According to r²SCAN, missing O atom near the interface of amorphous Hf0.5Zr0.5O2 with amorphous SiO2 (a-SiO2 side, 3.1 Å from interface 1, site with 2 Si nearest neighbors) (remark: one site in one model; not converged with the cell's size; the same calculation in HSE06 missed its lab check) has a Fermi level above the amorphous Hf0.5Zr0.5O2 VBM at which charge states +2 and 0 have equal formation energy of 2.05 eV.